{"formula": "CuPtCo(100) surface", "sg": "#107", "case": "10.6 Å thin film", "xc": "DFT-PBEsol", "surface energy γ [J/m²]": 2.32}
{"formula": "Pd2MgSr(11-20) surface", "sg": "#166", "case": "9.0 Å thin film", "xc": "vdW-DF-C09", "surface energy γ [J/m²]": 1.17}
{"formula": "SrTiSn3", "sg": "P63/mmc", "case": "(11-20) surface, 13.8 Å film", "xc": "DFT-PBEsol", "surface energy γ [J/m²]": 1.02}
{"formula": "barium hexafluorotitanate(11-20) surface", "sg": "#166", "case": "14.8 Å thin film", "xc": "r²SCAN+D3(BJ)+SOC", "remark": "doubtful: it includes the strain energy of another functional's geometry", "surface energy γ [J/m²]": 0.36}
{"formula": "Al2La8Ge(001) surface", "sg": "#12", "case": "13.4 Å thin film", "xc": "DFT-HSE06", "remark": "doubtful: it includes the strain energy of another functional's geometry", "surface energy γ [J/m²]": 0.87}
{"formula": "Ni2Pt4Fe3(100) surface", "sg": "#12", "case": "11.8 Å thin film", "xc": "AM05", "remark": "doubtful: it includes the strain energy of another functional's geometry", "surface energy γ [J/m²]": 2.65}
{"formula": "TlZnCl3", "sg": "C2/m", "case": "(001) surface, 9.7 Å film", "xc": "DFT-HSE06", "surface energy γ [J/m²]": 0.04}
{"formula": "LLF(101) surface", "sg": "#88", "case": "9.2 Å thin film", "xc": "DFT-PBEsol", "remark": "doubtful: the cell's symmetry or starting geometry may have kept it from a lower structure", "surface energy γ [J/m²]": 1.01}
{"formula": "AgY2Se(110) surface", "sg": "#63", "case": "11.7 Å thin film", "xc": "DFT-r2SCAN", "surface energy γ [J/m²]": 1.18}
{"formula": "FeLaCN(100) surface", "sg": "#129", "case": "5.4 Å thin film", "xc": "DFT-r2SCAN", "surface energy γ [J/m²]": 1.46}
{"formula": "AuV2S4(100) surface", "sg": "#44", "case": "4.7 Å thin film", "xc": "WC", "remark": "doubtful: it includes the strain energy of another functional's geometry", "surface energy γ [J/m²]": 1.12}
{"formula": "InCuAu(001) surface", "sg": "#139", "case": "6.8 Å thin film", "xc": "DFT-PBEsol", "surface energy γ [J/m²]": 0.82}